Calculated properties

compound & system & method & remark & result \\
\hline
amorphous HfO$_2$ with 6.7 OH per 100 Å² of surface & reaction O-H* + APTES → O-Si(OEt)2(C3H8N)* + EtOH (APTES = (3-aminopropyl)triethoxysilane), 1.19 nm² cell & r2SCAN+rVV10 & one patch of a glass that a learned potential made & final-state (FS) bond length of the new Si–O bond 1.59 Å \\
bare W(110) versus amorphous Si$_3$N$_4$ with 4.3 NH$_2$ and 4.3 NH per nm² & initial uptake of WCl5 after the inhibitor acetic acid (100 Pa; a full layer wherever it stays), precursor at 10 Pa & transition-state theory on r2SCAN+rVV10 (no better than guessing on published processes) & this method missed its lab check on sticking probabilities; first steps on ideal surfaces, not a film's selectivity; one patch of a glass that a learned potential made; the limits are for a further step that takes 1 s or no time; the slab has a lower form; this approach missed its lab check on selectivity; uptake on Si3N4 may be too low; uptake on W(110) may be too low & lower bound on log10 of the ratio of uptake rates, W(110) to Si$_3$N$_4$, at 250 °C -23.4; lower bound on log10 of the ratio of uptake rates, W(110) to Si$_3$N$_4$, at 400 °C -18.2; upper limit of log10(R_W(110)/R_Si$_3$N$_4$) for uptake at 250 °C -19.2; upper limit of log10(R_W(110)/R_Si$_3$N$_4$) for uptake at 400 °C -14.7 \\